TASK run on In2GaPSb2 in No. 156, (11-20) slab, t_film = 6.5 Å finished: electron affinity (EA) = 3.97 eV
rVV10 run on ZrSeTe in No. 11, Br-for-Te substitution, 12.5% Br doping finished: density of electronic states g(E) within roughly 0.4 eV on either side of the Fermi level = 0.336 states/eV per atom
DFT-LDA run on HgTeSe2 in No. 12, 2D form, 2 layers thick finished: cleavage energy Ecl = 0.51 J/m2
r2SCAN+rVV10 run on BaPtGe3 in No. 107, Cu-for-Pt substitution, 1/5 substitution finished: substitutional energy = 1.54 eV
DFT-LDA run on Ca2Ir3ZnGa4 in P-4m2, neutral Ga-on-Ir antisite (4-fold site), 30-atom cell finished: density of electronic states g(E) within roughly 0.4 eV on either side of the Fermi level = 0.433 states/eV per atom
PBEsol+SOC run on Na2TaVSe4 in No. 187, (11-20) slab, t_film = 3.5 Å finished: magnetization M = 0.25 μ_B/atom
HSE06 hybrid DFT run on Ruddlesden-Popper Ba2ZrO4 in No. 139, (100) slab, t_film = 4.2 Å finished: VBM depth below vacuum = 4.69 eV
r2SCAN meta-GGA run on BaScP2O8 in P-3m1, neutral O vacancy (3-fold site), 36-atom cell, from the pure elements finished: formation enthalpy = 0.53 eV
r2SCAN+D3(BJ) run on Zr4S7Se in No. 8 finished: theoretical E_gap = 1.06 eV
SevenNet-l3i5 (machine-learned potential) run on Cd2SnSiP4 in No. 82 finished: single-crystal elastic constant C44 = 30.41 GPa, Poisson's ratio νH in the Hill approximation = 0.318, polycrystalline longitudinal elastic wave velocity vl = 4.555 km/s, isotropic aggregate VS = 2.353 km/s, θD from the mean sound velocity = 272.1 K
DFT (PBEsol) run on beta-tungsten monoboride, P-for-B substitution, 12.5% P doping finished: density of electronic states g(E) within roughly 0.4 eV on either side of the Fermi level = 0.373 states/eV per atom
DFT (PBEsol) run on VIr5 in Cmmm, (100) surface, 5.7 Å film finished: surface formation energy = 3.58 J/m2
HSE06 hybrid DFT run on WSTe in F-43m, (110) surface, 9.0 Å film (remark: doubtful: it includes the strain energy of another functional's geometry) finished: surface formation energy = 0.88 J/m2
HISS run on TiV in No. 129, (001) slab, t_film = 12.9 Å (remark: doubtful: it includes the strain energy of another functional's geometry) finished: surface formation energy = 1.58 J/m2
HSE06 hybrid DFT run on Sc2Ge in No. 129, (100) slab, t_film = 10.1 Å finished: density of electronic states g(E) within roughly 0.2 eV on either side of the Fermi level = 0.524 states/eV per atom
DFT (PBEsol) run on ZrS in P4/nmm finished: density of electronic states g(E) within roughly 0.2 eV on either side of the Fermi level = 0.588 states/eV per atom, average vF = 5.707 10⁵ m/s
r2SCAN+rVV10 run on beta-Ti3Au, Pd-for-Ti substitution, 1/24 substitution finished: substitutional energy = -0.36 eV
MACE-MPA-0 (machine-learned potential) run on Zn4CdS3Se2 in No. 71 finished: formation energy per atom = -0.46 eV atom⁻¹
HSE06 hybrid DFT run on Cu3Sn in P63/mmc, Pd substituting for Cu, 1 in 18 (remark: doubtful) finished: substitutional energy = -0.96 eV
HSE06 hybrid DFT run on Rh3Ga2S2 in No. 166 finished: single-crystal elastic constant C33 = 190.3 GPa, single-crystal elastic constant C44 = 55.31 GPa, maximum zone-centre vibrational frequency of the computational cell = 457.2 cm-1, Poisson's ratio νH in the Hill approximation = 0.285, polycrystalline longitudinal elastic wave velocity vl = 5.208 km/s, isotropic aggregate VS = 2.856 km/s
SevenNet-0 (machine-learned potential) run on Fe3Ir3Co8 in No. 65 finished: isotropic aggregate VS = 1.891 km/s, θD from the mean sound velocity = 282.1 K
rev-vdW-DF2 run on Sn2PtS2Se4 in No. 156, neutral Se vacancy (site 4 of 4), 36 atoms per supercell, pure elements as reference (remark: doubtful: it includes the strain energy of another functional's geometry) finished: formation enthalpy = 1.00 eV
HSE06 hybrid DFT run on BeSnSb2, (110)-cut slab, ca. 11 Å thick, in the ordered crystal's own setting, outermost Sb sites occupied by P finished: theoretical E_gap = 0.48 eV
r2SCAN+rVV10 run on Na2PdH6 in No. 225, (111) slab, t_film = 12.5 Å finished: VBM depth below vacuum = 5.92 eV
MACE-MPA-0 (machine-learned potential) run on LaRhGe in No. 194 (remark: without LO-TO splitting) finished: maximum zone-center phonon frequency (no LO-TO splitting) = 205 cm-1
r2SCAN meta-GGA run on MgHfSn2 in No. 166, (11-20) slab, t_film = 8.3 Å finished: workfunction = 3.87 eV
DFT (PBEsol) run on Mg5In in No. 38, (100) slab, t_film = 4.8 Å finished: surface formation energy = 0.80 J/m2
DFT (PBEsol) run on Y3GaS6 in No. 36 finished: cell volume per atom = 22.1 Å³/atom
MACE-MPA-0 (machine-learned potential) run on ScZr3Zn8 in No. 156, neutral Zr vacancy (next to 1 Sc, 12 Zn and 3 Zr), 36 atoms per supercell, pure elements as reference finished: formation enthalpy = 1.68 eV
DFT (PBEsol) run on inverse spinel nickel manganite in No. 74, neutral Ni vacancy, 28 atoms per supercell (remark: doubtful: the cell isn't fully relaxed) finished: net μ_spin per cell = 0.342 Bohr magnetons, largest single-site spin moment (m_max) = 3.672 Bohr magnetons
DFT (PBEsol) run on NaAuPbSe2 in No. 2, neutral interstitial Au, 30 atoms per supercell finished: theoretical widest band gap in the vicinity of the Fermi level = 0.515 eV, theoretical HOMO-LUMO energy gap ΔEHL = 0.000 eV
HSE06 hybrid DFT run on Mg2Sc6N in No. 225 finished: density of electronic states g(E) within roughly 0.2 eV on either side of the Fermi level = 0.550 states/eV per atom